First-principles data

| Formula | Symmetry | Case | Theory | Remark | Result |
|---|---|---|---|---|---|
| rutile SnO2 | P42/mnm | Mg on Sn's site, net spin 2 μB at charge 0 and 1 μB at charge -1 | DD-r2SCAN | the carrier changes its orbital on the way; such barriers missed their lab check, and real ones can be far lower | Marcus capture barrier (electron capture at charge 0) 0.21 eV; Marcus capture barrier (hole capture at charge -1) 0.02 eV |
| beta-Ga2O3 | C2/m | C on O's site next to a vacancy of O, on the O site with 4 Ga neighbours at a mean 2.01 Å and the O site with 3 Ga neighbours at a mean 1.87 Å, net spin 0 μB at charge +2 and 1 μB at charge +1, in a metastable form at charge +1 | HISS | one charge is never the lowest (negative U); one vibration describes it poorly; from an extrapolated curve; such barriers missed their lab check, and real ones can be far lower | Marcus capture barrier (electron capture at charge +2) 0.11 eV |